Computed values

formula, space group, case, method, remark, surface energy [J/m²]
ordered ScSe0.5S0.5(11-20) surface, No. 194, 9.2 Å slab, GGA-PBEsol, -, 1.20
Ta2Ni3Zn(10-10) surface, No. 194, 8.4 Å slab, HSE06, doubtful: it includes the strain energy of another functional's geometry, 2.59
BaMgAu2Al2(11-20) surface, No. 164, 4.5 Å slab, r²SCAN, -, 0.88
Ti6Ru5Ir(001) surface, No. 71, 6.5 Å slab, MS-PBEl, doubtful: it includes the strain energy of another functional's geometry, 2.77
SrCa2Zn3(110) surface, No. 123, 7.8 Å slab, GGA-PBEsol, -, 0.72
Fe2AlSi, P4/mmm, "(110) surface, 3.9 Å film", HSE06, doubtful: it includes the strain energy of another functional's geometry, 0.87
Rb2Cu2ZrS4(010) surface, No. 12, 5.7 Å slab, LDA, doubtful: it includes the strain energy of another functional's geometry, 0.72
ordered Ba0.5Sr1.5Zn(110) surface, No. 12, 4.3 Å slab, GGA-PBEsol, -, 0.50
NiVO4(110) surface, No. 15, 4.5 Å slab, r²SCAN, -, 0.44
ScNi2Zn(110) surface, No. 123, 6.6 Å slab, r²SCAN, -, 1.37
EuPdGe3, I4mm, "(100) surface, 6.6 Å film", GGA-PBEsol, -, 0.92
WNi3Zn2(101) surface, No. 123, 12.9 Å slab, MS-PBEl, doubtful: it includes the strain energy of another functional's geometry, 2.34
TiNi3Zn2, P4/mmm, "(110) surface, 5.8 Å film", r²SCAN, -, 1.78
BaAl2Te4, P4/nbm, "(100) surface, 16.9 Å film", BEEF-vdW, doubtful: it includes the strain energy of another functional's geometry, 0.23
Y2Pd2In(100) surface, No. 127, 3.8 Å slab, HISS, doubtful: it includes the strain energy of another functional's geometry, 1.36
ordered InGaS1.5Se1.5(100) surface, No. 5, 19.0 Å slab, PET-OMAD-S (machine-learned potential), -, 0.30
Ga3PSb2(11-20) surface, No. 156, 6.3 Å slab, PET-OMat-S (machine-learned potential), -, 0.45
Y3AgCu2(110) surface, No. 123, 4.9 Å slab, N12, doubtful: it includes the strain energy of another functional's geometry, 1.18
ZrIr6Al5(010) surface, No. 65, 6.3 Å slab, MACE-MPA-0 (machine-learned potential), -, 1.95
PrNiGe2, Cmcm, "(001) surface, 4.2 Å film", GGA-PBEsol, -, 1.31
PbSn2Te3(010) surface, No. 71, 9.5 Å slab, HSE06, -, 0.21
CdZn4SeTe4, R3m, "(11-20) surface, 6.4 Å film", GGA-PBEsol, -, 0.31
Pd3S2(10-11) surface, No. 155, 8.7 Å slab, r2SCAN+rVV10, doubtful: it includes the strain energy of another functional's geometry, 0.82
CrRhAs, P-62m, "(10-10) surface, 16.6 Å film", r²SCAN, not the ground state, 1.47